DFT results

Crystal & Space group & Case & Functional & Remark & Result & experiment \\
\hline
Ca$_2$ZrPt$_7$P$_3$ & I$\bar{4}$m2 & - & r²SCAN+SOC & - & near-Fermi-level density of states (DOS, window half-width ≈ 0.4 eV) 0.335 states/eV per atom & - \\
chromium nitride & I4/mmm & - & PBEsol & - & near-Fermi-level density of states (DOS, window half-width ≈ 0.4 eV) 0.797 states/eV per atom; largest atomic spin magnetic moment 2.132 Bohr magnetons & CrN (phase not stated): ordered moment 2.4 μB (for Cr, 77 K) \\
Cu$_{12}$Ga$_3$Ge & Fmm2 & +1% biaxial strain in the (100) plane & PBEsol & - & near-Fermi-level density of states (DOS, window half-width ≈ 0.4 eV) 0.302 states/eV per atom; total energy per atom referenced to zero strain 1.935 meV/atom; mean in-plane normal stress in the tension-positive convention 2.557 GPa & - \\
CuAgBiF$_8$ & Cm & - & PBEsol & - & near-Fermi-level density of states (DOS, window half-width ≈ 0.4 eV) 0.370 states/eV per atom; degree of spin polarisation around E$_F$ -11.01 %; largest atomic spin magnetic moment 0.656 Bohr magnetons & - \\
Nb11W & Immm & - & r2SCAN & - & near-Fermi-level density of states (DOS, window half-width ≈ 0.4 eV) 1.273 states/eV per atom & - \\
Cu$_2$CrSiSe$_4$ & Pmn2$_1$ & +3.6% biaxial strain in the (100) plane, other dimensions held & vdW-DF2 & - & near-Fermi-level density of states (DOS, window half-width ≈ 0.4 eV) 0.406 states/eV per atom; degree of spin polarisation around E$_F$ 96.52 %; largest atomic spin magnetic moment 3.643 Bohr magnetons & - \\
SnTa$_3$Se$_6$Te$_2$ & P3m1 & at 4.5 GPa & vdW-DF-cx & - & near-Fermi-level density of states (DOS, window half-width ≈ 0.4 eV) 0.534 states/eV per atom & - \\
Pt$_2$CoPdNi$_4$Si$_4$ & Amm2 & - & LDA & - & near-Fermi-level density of states (DOS, window half-width ≈ 0.4 eV) 0.365 states/eV per atom & - \\
TaPt$_3$Se$_8$ & C2/m & +0.8% uniaxial strain along [001] & LDA & - & near-Fermi-level density of states (DOS, window half-width ≈ 0.4 eV) 0.312 states/eV per atom & - \\
Sc8Pt4Cu2ZnCd & P2/m & - & rev-vdW-DF2 & - & near-Fermi-level density of states (DOS, window half-width ≈ 0.4 eV) 0.668 states/eV per atom & - \\
TiCuAgF8 & P3m1 & at 16 GPa & PBEsol & doubtful & near-Fermi-level density of states (DOS, window half-width ≈ 0.4 eV) 0.538 states/eV per atom; largest atomic spin magnetic moment 0.153 Bohr magnetons & - \\
Li$_2$Sn$_3$GeTe$_6$ & C2/m & - & SCAN & - & near-Fermi-level density of states (DOS, window half-width ≈ 0.4 eV) 0.345 states/eV per atom & - \\
Sb$_3$Ga$_3$N$_5$As & P3m1 & - & r²SCAN+D4 & - & near-Fermi-level density of states (DOS, window half-width ≈ 0.4 eV) 0.214 states/eV per atom & - \\
LiMg3Hf4Co6 & Pm & - & HISS & doubtful: the average over energy may be far from the value at the Fermi level itself, and can even change the other way & near-Fermi-level density of states (DOS, window half-width ≈ 0.4 eV) 0.501 states/eV per atom & - \\
Hf$_4$NbFe$_5$ & P4/mmm & no spin & LDA (VWN) & - & near-Fermi-level density of states (DOS, window half-width ≈ 0.4 eV) 0.828 states/eV per atom & - \\
Si$_5$C & P2/m & - & PBEsol & - & near-Fermi-level density of states (DOS, window half-width ≈ 0.4 eV) 0.138 states/eV per atom & - \\